MoV3C4 (Pmm2, no. 25); GGA-PBEsol; lowest optical-branch frequency at the BZ center (negative for an imaginary mode): 103.9 cm^-1
Rh3PtAl4 (P4/mmm, no. 123); MACE-MPA-0 (machine-learned potential); lowest optical-branch frequency at the BZ center (negative for an imaginary mode): 63.83 cm^-1
Li2HgSiS3Te (Cm, no. 8); HSE; lowest optical-branch frequency at the BZ center (negative for an imaginary mode): 35.45 cm^-1
Ti2W (I4/mmm), -3% biaxial strain in the (001) plane; vdW-DF2; lowest optical-branch frequency at the BZ center (negative for an imaginary mode): 172.7 cm^-1
Zr2Fe2Al (Immm, no. 71); HSE; lowest optical-branch frequency at the BZ center (negative for an imaginary mode): 138.2 cm^-1
antiperovskite Ba3SnO; GGA-PBEsol; lowest optical-branch frequency at the BZ center (negative for an imaginary mode): 40.40 cm^-1
Ti2Ru3Bi2 (R3m, no. 160); r²SCAN; lowest optical-branch frequency at the BZ center (negative for an imaginary mode): 87.88 cm^-1
CaGa3 (Pm-3m); HSEsol; lowest optical-branch frequency at the BZ center (negative for an imaginary mode): 71.89 cm^-1
Mg2LaNbO6 (R3); GGA-PBEsol; lowest optical-branch frequency at the BZ center (negative for an imaginary mode): 112.7 cm^-1; mean clamped-ion dielectric constant: 4.568; direction-averaged n(0): 2.137; birefringence (ne − no): -0.090
TiSn3S6Te2 (P3m1), -1.5% uniaxial strain along [11-20]; r²SCAN+D3(BJ); lowest optical-branch frequency at the BZ center (negative for an imaginary mode): 15.47 cm^-1
TaIr (Cmmm), on the lattice of VIr; MACE-MPA-0 (machine-learned potential); lowest optical-branch frequency at the BZ center (negative for an imaginary mode): 67.77 cm^-1
Na3TeF (Pm-3m, no. 221), at 6 GPa; r²SCAN+D4; lowest optical-branch frequency at the BZ center (negative for an imaginary mode): 143.0 cm^-1; mean clamped-ion dielectric constant: 3.719; direction-averaged n(0): 1.929; birefringence (ne − no): 0.000